Computed values

With GGA-PBEsol, we obtain for InAlBP₃ (space group P3m1, trigonal) a formation energy of -0.1 eV per atom.
With GGA-PBEsol, we obtain for ZnPtPd2 (space group P4/mmm) (remark: without LO-TO splitting) a highest zone-center phonon frequency of 227 cm⁻¹.
With LDA, we obtain for Heusler VFe₂Ga a density of states within about 0.2 eV of the Fermi level of 0.168 states/eV per atom and a mean Fermi velocity of 2.260 10⁵ m/s.
With GGA-PBEsol, we obtain for ZrSiO4 (space group P63mc) a lowest optical phonon at the zone centre (negative if imaginary) of 18.19 cm⁻¹.
With WC, we obtain for Sr₂GaSi (space group Amm2, orthorhombic) a calculated band gap of 0.0 eV.
With GGA-PBEsol, we obtain for TiWGe (space group P4/nmm) a lowest optical phonon at the zone centre (negative if imaginary) of 45.01 cm⁻¹.
With SevenNet-0 (machine-learned potential), we obtain for YGaO2Se (space group P4mm) (remark: without LO-TO splitting) a highest zone-center phonon frequency of 488 cm⁻¹.
Calculations on HgMg3S2Te2 (space group P3m1) with r²SCAN yield a volume of 28 Å³ per atom.